{"compound": "a-InGaZnO4 obtained at a quenching rate of 3 K ps⁻¹", "system": "Zn atom (bonded to 4 O at 1.88 to 2.01 Å), defect-free, quenched sample 8", "method": "r2SCAN meta-GGA", "remark": "such values missed their lab check; a learned potential made the glass", "quadrupole coupling C_Q of ⁶⁷Zn [MHz]": 21.4, "field-gradient asymmetry η": 0.89}